PBEsol gives a neutral Se vacancy in Cu2ZnSnSe2Te2 (Fmm2) (32-atom cell, from the pure elements) a formation energy of 1.89 eV.